- ScI3 (scandium iodide), Lu substituting for Sc (Lu_Sc) in a sheet, 1 in 8: AM05 (remark: doubtful: it includes the strain energy of another functional's geometry) substitution energy -0.23 eV
- cubic InNb3 in Pm-3n, Zr substituting for In (Zr_In), 1 in 8: r²SCAN (remark: doubtful) substitution energy 0.01 eV
- tetragonal SnIn2CuAu2 in P-4m2, Pd substituting for Cu (Pd_Cu), 1 in 4: MACE-MPA-0 (machine-learned potential) substitution energy -0.60 eV
- V2CuAl in P4/mmm, Ni substituting for Cu, 1 in 8: BEEF-vdW substitution energy -0.50 eV